Simulation summary

Mg3Rh2NiIn3 in P-62m by HSE06 → DOS within ~0.4 eV of E_F 0.343 states/eV per atom
(001)-oriented pyrite-type PbO2 surface, 5.4 Å thin film by PBEsol+D3(BJ) → electron affinity 6.67 eV
α-WP2, neutral missing phosphorus atom (6-fold site), simulation box of 36 atoms by BEEF-vdW → DOS within ~0.4 eV of E_F 0.413 states/eV per atom
Fe3CoPt4 in P4/mmm, (110) surface, 5.7 Å film by r2SCAN → DOS within ~0.2 eV of E_F 0.667 states/eV per atom, DOS spin polarization near E_F -57.19 %, maximum spin magnetic moment on a single atom 3.504 μB
(11-20)-oriented AuTi4C2Sb surface in P-6m2, 7.8 Å thin film by MVS → calculated energy gap 0.00 eV
Al6GaNP6 in Cm, mercury substitutional on aluminum (site 2 of 6), 1 in every 18 substituted by PBEsol (remark: doubtful) → substitutional energy 2.25 eV
Al9Cu4Ni2 in P-3m1, neutral missing copper atom (next to 8 Al and 3 Cu), simulation box of 45 atoms by r2SCAN → mean outward displacement of first-shell atoms from the defect site -0.055 Å, maximum atomic displacement in the host lattice 0.146 Å
(11-20)-oriented ZnCuLa2Si2 surface in P-6m2, 8.3 Å thin film by HSE06 → calculated energy gap 0.00 eV